Calculated properties

compound & space group & functional & free-carrier plasma frequency [eV] & rms electron group velocity at EF [×10⁵ m/s] & ρ0 × λ [×10⁻¹⁶ Ω m²] & lowest plasma frequency ωp [eV] & ωp,max [eV] & ρλ product along the best axis [×10⁻¹⁶ Ω m²] \\
\hline
PtCu3Zn & C2/m & DFT (r2SCAN) & 6.68 & 8.40 & 9.60 & 6.28 & 7.17 & 8.62 \\